First-principles data

Crystal & System & Theory & Remark & Log10 of the forward rate constant in s⁻¹ (200 °C) & Log10 of the forward rate constant in s⁻¹ (300 °C) & Log10 of the forward rate constant in s⁻¹ (400 °C) & Log10 of the backward rate constant in s⁻¹ (300 °C, per site at unit coverages) \\
\hline
reaction Al(Me-amd)* → Al* + Me-amd* on Ru(0001) & Me-amd: N,N'-dimethylacetamidinate & harmonic transition-state theory on RPBE//rev-vdW-DF2 & - & 9.7 & 10.5 & 11.0 & 9.3 \\
loss of one Cl atom from adsorbed MoOCl to the Mo(110) surface, leaving MoO* and Cl* & - & harmonic transition-state theory on optB88-vdW//rev-vdW-DF2 & the same calculation in rev-vdW-DF2 missed its lab check on barriers & 8.5 & 9.2 & 9.7 & 10.8 \\